First-principles data

e + GaOCl → Cl + GaO+ + 2e (dissociative ionization, gas phase) was studied in r²SCAN-D4//ωB97X-D3(BJ) (remark: not checked against measurements), where its 0 K thermochemical threshold energy equals 13.65 eV. the dissociative attachment process e + C$_{2}$F$_{2}$ → F⁻ + C$_{2}$F in the gas phase (parent molecule: difluoroacetylene) was studied in PBE0-D3(BJ)//ωB97X-D3(BJ) (remark: not checked against measurements), where its 0 K thermochemical threshold energy equals 2.16 eV. O⁺ fragment ion production via e⁻ + PO(OH) → P(OH) + O⁺ + 2e⁻ in the gas phase was studied in ωB97M-V//ωB97X-D3(BJ) (remark: not checked against measurements; unsure, as CCSD(T) disagrees), where its 0 K thermochemical threshold energy equals 21.00 eV. the gas-phase dissociative ionization e⁻ + GaBr3(SMe2) → GaBr2(SMe2) + Br⁺ + 2 e⁻ was studied in B2GP-PLYP-D3(BJ)//ωB97X-D3(BJ) (remark: not checked against measurements), where its 0 K thermochemical threshold energy equals 15.47 eV. the gas-phase dissociative ionization e⁻ + Ru(allyl)I(CO)3 → Ru(allyl)(CO)3⁺ + I + 2 e⁻ was studied in r²SCAN-D4//ωB97X-D3(BJ) (remark: not checked against measurements), where its 0 K thermochemical threshold energy equals 9.27 eV. Within ωB97M-V//ωB97X-D3(BJ), the gas-phase dissociative ionization e⁻ + HfCl3(OEt) → HfCl2(OEt)⁺ + Cl + 2 e⁻ (remark: not checked against measurements) is found to have a 0 K thermochemical threshold energy of 12.34 eV. the gas-phase dissociative electron attachment e⁻ + TaMeCl4 → TaMeCl3⁻ + Cl was studied in ωB97M-V//ωB97X-D3(BJ) (remark: not checked against measurements; a ground state's spin is unsure), where its 0 K thermochemical threshold energy equals 2.29 eV. Within PBE0-D3(BJ)//ωB97X-D3(BJ), the gas-phase dissociative ionization e⁻ + BiMe → Bi⁺ + CH3 + 2 e⁻ (remark: not checked against measurements; an atom's spin-orbit lowering may be too small) is found to have a 0 K thermochemical threshold energy of 9.16 eV. Within PBE0-D3(BJ)//ωB97X-D3(BJ), the gas-phase dissociative electron attachment e⁻ + Mg(NEt2)(OH) → Mg(OH) + NEt2⁻ (remark: not checked against measurements) is found to have a 0 K thermochemical threshold energy of 2.22 eV. the gas-phase dissociative electron attachment e⁻ + SiCl2(OtBu) → SiCl(OtBu)⁻ + Cl was studied in r²SCAN-D4//ωB97X-D3(BJ) (remark: not checked against measurements), where its 0 K thermochemical threshold energy equals 2.49 eV. the gas-phase dissociative electron attachment e⁻ + Rh(allyl) → Rh + allyl⁻ was studied in ωB97M-V//ωB97X-D3(BJ) (remark: not checked against measurements; a ground state's spin is unsure; an atom's spin-orbit lowering may be too small), where its 0 K thermochemical threshold energy equals 2.56 eV. Within r²SCAN-D4//ωB97X-D3(BJ), the gas-phase ion-pair formation e⁻ + IrCp(chd) → Ir(chd)⁺ + Cp⁻ + e⁻ (chd: 1,3-cyclohexadiene) (remark: not checked against measurements) is found to have a 0 K thermochemical threshold energy of 9.69 eV. Within CCSD(T)//ωB97X-D3(BJ), the gas-phase dissociative electron attachment e⁻ + AuMe(NH3) → Au(NH3)⁻ (as loosely held pieces) + CH3 (remark: not checked against measurements) is found to have a 0 K thermochemical threshold energy of 1.33 eV. Within CCSD(T)//ωB97X-D3(BJ), the fragmentation of gaseous Sc(SH)$_{3}$ into Sc(SH)$_{2}$ and SH⁻ upon electron capture (remark: not checked against measurements) is found to have a 0 K thermochemical threshold energy of 1.81 eV. Within CCSD(T)//ωB97X-D3(BJ), the gas-phase ion-pair formation e⁻ + SiBrI3 → SiI3⁺ + Br⁻ + e⁻ (remark: not checked against measurements) is found to have a 0 K thermochemical threshold energy of 7.47 eV. the gas-phase dissociative electron attachment e⁻ + InH(OtBu) → In(OtBu) + H⁻ was studied in B2GP-PLYP-D3(BJ)//ωB97X-D3(BJ) (remark: not checked against measurements), where its 0 K thermochemical threshold energy equals 0.23 eV. Within r²SCAN-D4//ωB97X-D3(BJ), the gas-phase dissociative electron attachment e⁻ + Ru(MeCp)(dmpd) → Ru(dmpd) + MeCp⁻ (dmpd: 2,4-dimethylpentadienyl) (remark: not checked against measurements) is found to have a 0 K thermochemical threshold energy of 3.66 eV. the gas-phase dissociative electron attachment e⁻ + CFBrI2 → CFI2⁻ + Br was studied in CCSD(T)//ωB97X-D3(BJ) (remark: not checked against measurements), where its 0 K thermochemical threshold energy equals -0.08 eV. Within CCSD(T)//ωB97X-D3(BJ), the gas-phase dissociative electron attachment e⁻ + CHCl=CHCl → CHClCCl⁻ (as loosely held pieces) + H (parent molecule: (Z)-1,2-dichloroethylene) (remark: not checked against measurements) is found to have a 0 K thermochemical threshold energy of 1.65 eV. the gas-phase dissociative ionization e⁻ + GeH2(tBu) → GeH2 + tBu⁺ + 2 e⁻ was studied in ωB97M-V//ωB97X-D3(BJ) (remark: not checked against measurements), where its 0 K thermochemical threshold energy equals 8.34 eV. the gas-phase dissociative electron attachment e⁻ + CrCp → Cr + Cp⁻ was studied in CCSD(T)//ωB97X-D3(BJ) (remark: not checked against measurements), where its 0 K thermochemical threshold energy equals 0.82 eV. Within r²SCAN-D4//ωB97X-D3(BJ), the gas-phase ion-pair formation e⁻ + InMe2(dmp) → InMe(dmp)⁺ + CH3⁻ + e⁻ (dmp: 3-dimethylaminopropyl) (remark: not checked against measurements) is found to have a 0 K thermochemical threshold energy of 7.62 eV. Within r²SCAN-D4//ωB97X-D3(BJ), the gas-phase dissociative ionization e⁻ + SiMe(OEt) → SiMe + OEt⁺ (rearranged) + 2 e⁻ (remark: not checked against measurements) is found to have a 0 K thermochemical threshold energy of 10.88 eV. the dissociative attachment process e + TaHCl$_{4}$ → Cl⁻ + TaHCl$_{3}$ in the gas phase was studied in PBE0-D3(BJ)//ωB97X-D3(BJ) (remark: not checked against measurements), where its 0 K thermochemical threshold energy equals 0.48 eV. Within PBE0-D3(BJ)//ωB97X-D3(BJ), the gas-phase dissociative ionization e⁻ + SnH2(py) → SnH(py) + H⁺ + 2 e⁻ (py: pyridine) (remark: not checked against measurements) is found to have a 0 K thermochemical threshold energy of 16.20 eV. Within B2GP-PLYP-D3(BJ)//ωB97X-D3(BJ), the gas-phase dissociative electron attachment e⁻ + InCl3(NCMe) → InCl3⁻ + MeCN (NCMe: acetonitrile) (remark: not checked against measurements) is found to have a 0 K thermochemical threshold energy of -1.45 eV. the gas-phase dissociative ionization e⁻ + ZrMeF → ZrMe⁺ + F + 2 e⁻ was studied in ωB97M-V//ωB97X-D3(BJ) (remark: not checked against measurements; a ground state's spin is unsure), where its 0 K thermochemical threshold energy equals 12.85 eV. Within B2GP-PLYP-D3(BJ)//ωB97X-D3(BJ), the dissociative attachment process e + OsOCl$_{4}$ → O⁻ + OsCl$_{4}$ in the gas phase (remark: not checked against measurements; a ground state's spin is unsure) is found to have a 0 K thermochemical threshold energy of 3.78 eV. Within r²SCAN-D4//ωB97X-D3(BJ), the gas-phase ion-pair formation e⁻ + BMeBr → BMe⁺ + Br⁻ + e⁻ (remark: not checked against measurements) is found to have a 0 K thermochemical threshold energy of 8.79 eV. Within r²SCAN-D4//ωB97X-D3(BJ), the gas-phase dissociative electron attachment e⁻ + AlBr3(OMe2) → AlBr2(OMe2)⁻ + Br (remark: not checked against measurements) is found to have a 0 K thermochemical threshold energy of 3.04 eV. Within ωB97M-V//ωB97X-D3(BJ), the gas-phase dissociative electron attachment e⁻ + MoCp2Br → MoCp2⁻ + Br (remark: not checked against measurements) is found to have a 0 K thermochemical threshold energy of 2.42 eV. Within PBE0-D3(BJ)//ωB97X-D3(BJ), the gas-phase dissociative ionization e⁻ + Ru(PhEt)(chd) → Ru(chd) + PhEt⁺ + 2 e⁻ (PhEt: ethylbenzene, chd: 1,3-cyclohexadiene) (remark: not checked against measurements) is found to have a 0 K thermochemical threshold energy of 11.65 eV.